First-principles data

clean Ru(0001), reaction Hf(NMe2)4 → C8H23HfN4* + H* (by C-H scission; Hf(NMe2)4 = tetrakis(dimethylamido)hafnium) at a full inhibitor layer of trimethylamine (bound by NMe3 → C3H8N* + ½ H2; 3.2 per nm²), less one molecule per cell,, lateral cell area: 1.57 nm² / r²SCAN+rVV10 / Bader charge of the reacting Ru atom at the transition state 0.05 e / Bader charge of the reacting C atom at the transition state 0.24 e / Bader charge of the reacting H atom at the transition state -0.07 e